DFT results

orthorhombic Na2LiTlBr4 (space group Cmcm, No. 63) by r²SCAN+rVV10 => shortest Li–Br bond length 2.46 Å, shortest Na–Br bond length 2.89 Å, shortest Tl–Br bond length 3.35 Å
trigonal Rh2PtGa2 (space group P-3m1, No. 164) by DFT (r2SCAN) => shortest Rh–Ga bond length 2.46 Å, shortest Pt–Ga bond length 2.60 Å
half-Heusler HfIrSb by DFT (r2SCAN) => shortest Hf–Ir bond length 2.73 Å, shortest Ir–Sb bond length 2.73 Å
monoclinic TaPd2Pt4 (space group C2/m, No. 12) by DFT (r2SCAN) => dNN(Pd–Pd) 2.73 Å, shortest Pd–Pt bond length 2.75 Å, shortest Ta–Pt bond length 2.75 Å
monoclinic Cs2KNa2ReO6 (space group C2/m, No. 12) by DFT (r2SCAN) => shortest Re–O bond length 1.89 Å, shortest Na–O bond length 2.24 Å, shortest K–O bond length 2.68 Å, shortest Cs–O bond length 2.94 Å
tetragonal Mn2CuAu9 (space group P4/mmm, No. 123) by DFT (r2SCAN) => dNN(Au–Au) 2.84 Å, shortest Cu–Au bond length 2.84 Å, shortest Mn–Au bond length 2.87 Å
monoclinic LaNi3AuGa (space group P2/m, No. 10) by DFT (r2SCAN) => dNN(Ni–Ni) 2.45 Å, shortest Ni–Ga bond length 2.46 Å, shortest Ni–Au bond length 2.66 Å, shortest La–Ni bond length 2.90 Å
orthorhombic SrAg2InSn (space group Imm2, No. 44) by DFT (r2SCAN) => shortest Ag–Sn bond length 2.71 Å, shortest Ag–In bond length 2.77 Å, shortest Sr–Sn bond length 3.53 Å
monoclinic YFe2I8 (space group C2/m, No. 12) by r²SCAN+U+rVV10 => shortest Fe–I bond length 2.60 Å, shortest Y–I bond length 2.92 Å
hexagonal YMgGa (space group P63/mmc, No. 194) by DFT (r2SCAN) => shortest Y–Ga bond length 2.88 Å, dNN(Mg–Mg) 3.07 Å
monoclinic Mg8SnBi2 (space group C2/m, No. 12) by DFT (r2SCAN) => shortest Mg–Bi bond length 3.03 Å, dNN(Mg–Mg) 3.06 Å, shortest Mg–Sn bond length 3.10 Å
triclinic C18H10F2N2O (space group P-1, No. 2) by r²SCAN+rVV10 => shortest C–H bond length 1.08 Å, shortest C–N bond length 1.30 Å, shortest C–F bond length 1.34 Å, shortest C–O bond length 1.36 Å, dNN(C–C) 1.38 Å
MoRh5Zn4 (space group P4/mmm) by DFT (r2SCAN) => shortest Rh–Zn bond length 2.56 Å, shortest Mo–Rh bond length 2.70 Å
monoclinic Hf2VTe4 (space group C2/m, No. 12) by r²SCAN+rVV10 => shortest V–Te bond length 2.77 Å, shortest Hf–Te bond length 2.83 Å
orthorhombic CaMgZn (space group Pnma, No. 62) by DFT (r2SCAN) => shortest Mg–Zn bond length 2.83 Å, shortest Ca–Zn bond length 3.18 Å
monoclinic Y3Ni2Si4 (space group C2/m, No. 12) by DFT (r2SCAN) => shortest Ni–Si bond length 2.21 Å, shortest Y–Ni bond length 3.01 Å, shortest Y–Si bond length 3.01 Å
Y2OsB6 (space group Pbam) by DFT (r2SCAN) => dNN(B–B) 1.72 Å, shortest Os–B bond length 2.34 Å, shortest Y–B bond length 2.60 Å
hexagonal Sc3CoRu2Sn3 (space group P-62m, No. 189) by DFT (r2SCAN) => shortest Co–Sn bond length 2.62 Å, shortest Ru–Sn bond length 2.76 Å, shortest Sc–Ru bond length 2.85 Å
orthorhombic LaNiAg2 (space group Cmcm, No. 63) by DFT (r2SCAN) => shortest Ni–Ag bond length 2.69 Å, shortest La–Ni bond length 2.70 Å
orthorhombic Cu3Zn3Ga (space group Cmmm, No. 65) by DFT (r2SCAN) => shortest Cu–Ga bond length 2.49 Å, shortest Cu–Zn bond length 2.49 Å
LaFe4Si (space group Cmmm) by DFT (r2SCAN) => dNN(Fe–Fe) 2.50 Å, shortest Fe–Si bond length 2.53 Å, shortest La–Fe bond length 2.95 Å
BaCuIrO5 (space group P-1) by DFT (r2SCAN) => shortest Cu–O bond length 1.84 Å, shortest Ir–O bond length 1.88 Å, shortest Ba–O bond length 2.67 Å
monoclinic NaAgP2O6 (space group C2/c, No. 15) by DFT (r2SCAN) => shortest P–O bond length 1.48 Å, shortest Na–O bond length 2.33 Å, shortest Ag–O bond length 2.45 Å
monoclinic KGeI2Cl (space group P21/m, No. 11) by r²SCAN+rVV10 => shortest Ge–Cl bond length 2.29 Å, shortest Ge–I bond length 2.83 Å, shortest K–Cl bond length 3.11 Å
Mg2ZnAl (space group Amm2) by DFT (r2SCAN) => shortest Zn–Al bond length 2.61 Å, shortest Mg–Zn bond length 2.82 Å, shortest Mg–Al bond length 2.89 Å
triclinic InV6Se8 (space group P-1, No. 2) by DFT (r2SCAN) => shortest V–Se bond length 2.50 Å, shortest In–Se bond length 3.30 Å
orthorhombic Fe2Pd3Cu3 (space group Immm, No. 71) by DFT (r2SCAN) => shortest Fe–Pd bond length 2.56 Å, shortest Pd–Cu bond length 2.60 Å
rhombohedral MnFeTi(PO4)3 (space group R3c, No. 161) by r²SCAN+U => shortest P–O bond length 1.51 Å, shortest Ti–O bond length 1.88 Å, shortest Fe–O bond length 1.92 Å, shortest Mn–O bond length 2.21 Å
tetragonal CaCd2F6 (space group P42/mnm, No. 136) by DFT (r2SCAN) => shortest Cd–F bond length 2.22 Å, shortest Ca–F bond length 2.24 Å
tetragonal SrLa2In2 (space group P4/mbm, No. 127) by DFT (r2SCAN) => dNN(In–In) 3.04 Å, shortest La–In bond length 3.43 Å, shortest Sr–In bond length 3.54 Å
tetragonal CaPd2InGa (space group P4/nmm, No. 129) by DFT (r2SCAN) => shortest Pd–Ga bond length 2.44 Å, shortest Pd–In bond length 2.74 Å, shortest Ca–Pd bond length 3.29 Å
orthorhombic LaNiRhIn (space group Pmma, No. 51) by DFT (r2SCAN) => shortest Ni–In bond length 2.60 Å, shortest Ni–Rh bond length 2.64 Å, shortest La–Ni bond length 2.74 Å